Calculated properties

We ran PBEsol on the (100) surface plane of Co₂NiAgAl₄ (space group Cmmm) (film thickness 6.0 Å) and found that its vacuum work function is 3.93 eV. When Rb₂ZnGe (space group Cmcm) is calculated with r2SCAN+SOC (remark: doubtful: it includes the strain energy of another functional's geometry), the ΔE_f is -0.18 eV/atom. We ran HSE06 on a neutral missing La atom in La₂RuNi₃Si₄ (space group P4̄m2) (30 atoms/cell) and found that its DOS near E_F (about ±0.4 eV) is 0.323 states/eV per atom. We ran LDA on P substituting for Se (site 4 of 7) in NbW₃Se₇Te (space group P3m1) (1 of 21 replaced) (remark: doubtful: it includes the strain energy of another functional's geometry) and found that its substitution energy E_sub is 1.44 eV. When the (100) surface of Al6AsSb5 (space group C2) (6.4 Å film) is calculated with HSE06, the calculated minimum vertical band gap is 0.660 eV. We ran PBEsol on ordered Ta₁.₅Nb₀.₅Se₁.₅S₁.₅ (space group Pm) and found that its DOS near E_F (about ±0.4 eV) is 0.407 states/eV per atom, its VRH shear modulus G is 54.39 GPa, its VRH-averaged elastic modulus E is 137.3 GPa, its frequency of the highest optical mode at Γ in the computed cell is 403.0 cm⁻¹, its mixing energy relative to Nb₄Se₃S₃ and Ta₄Se₃S₃ in the Pm structure is -3.280 meV/atom and its Voigt-Reuss-Hill Poisson ratio ν_VRH is 0.262. When gallium orthoniobate (space group Pnc2) is calculated with PBEsol (remark: without LO-TO splitting), the top zone-centre optical mode is 838 cm⁻¹. We ran PBEsol on Sr₂Ag₂ZrSe₄S (space group Cm) and found that its cell volume per atom is 24.0 Å³/atom. We ran LDA on a two-dimensional crystal of ZrSHBr (remark: doubtful) and found that its electron affinity (EA) is 4.91 eV. We ran HSE06 on ε1-Cu3Ge (space group Pmmn) and found that its DOS near E_F (about ±0.2 eV) is 0.218 states/eV per atom. We ran r2SCAN+rVV10 on Cl substituting for O (next to 1 Ru) in layered perovskite SRO214 (space group I4/mmm) (1 of 20 replaced) and found that its DOS near E_F (about ±0.4 eV) is 0.463 states/eV per atom. When a neutral P vacancy (site 3 of 3) in In5AlP3As3 (space group P1) (24-atom cell, from the pure elements) is calculated with MACE-MPA-0 (machine-learned potential), the ΔE_f is 2.33 eV. When ScNiAl4 (space group P21/m) is calculated with MACE-MPA-0 (machine-learned potential), the bulk modulus is 99 GPa. We ran r²SCAN on YPo (space group Fm3̄m) and found that its DOS near E_F (about ±0.4 eV) is 0.624 states/eV per atom. When a (110) film of Mg2ZrTi (about 8 Å thick) is calculated with PBEsol+DMFT, the largest local d moment surviving at long times in the paramagnet is 0.595 Bohr magnetons, the largest instantaneous d-shell magnetic moment is 1.811 Bohr magnetons and the effective mass enhancement is 1.205. We ran r²SCAN on Cl substituting for Se (next to 3 Cd and 1 Zn) in Cd₂ZnSeTe₂ (space group P3m1) (1 of 6 replaced) (remark: doubtful: the moment doesn't fit the electron count, so bands are partly filled on this k-mesh) and found that its total spin magnetic moment of the cell is 0.555 Bohr magnetons and its highest spin moment of any atom is 0.024 Bohr magnetons. When Sc8Ru2ZnCu (space group I4/mmm) is calculated with LDA (remark: doubtful: it includes the strain energy of another functional's geometry), the ΔE_f is -0.27 eV/atom. When Na₅InO₄ (space group Pmmn) is calculated with HSE06, the calculated largest spacing between adjacent energy levels near the Fermi level is 3.318 eV and the calculated E_LUMO − E_HOMO is 3.318 eV. We ran HSE06 on the (100) surface plane of CaNiAgGe (space group P4/nmm) (film thickness 3.9 Å) and found that its calculated electronic band gap is 0.00 eV. We ran PBEsol+SOC on a sheet of VSnS2Se2 (space group P2/m) (2 layers) and found that its vacuum work function is 5.64 eV. When the (101̄0) surface plane of NbNi₂ (space group P6₃/mmc) (film thickness 8.2 Å) is calculated with BEEF-vdW (remark: doubtful: it includes the strain energy of another functional's geometry), the surface energy per unit area is 2.37 J/m². We ran r2SCAN+SOC on Nb₂Ru₃Al (space group P4/mmm) and found that its DOS near E_F (about ±0.2 eV) is 0.765 states/eV per atom. When a neutral missing Ga atom in VZn₂Ga (space group P4/mmm) (32 atoms/cell) is calculated with r²SCAN, the mean outward relaxation of the nearest neighbours around the defect is -0.045 Å and the largest displacement of a host atom is 0.104 Å. When a neutral missing Sr atom (17-fold site) in Sr₃Mg₉Zn₂ (space group Immm) (42 atoms per supercell, pure elements as reference) is calculated with AM05 (remark: doubtful: it includes the strain energy of another functional's geometry), the ΔE_f is 1.71 eV.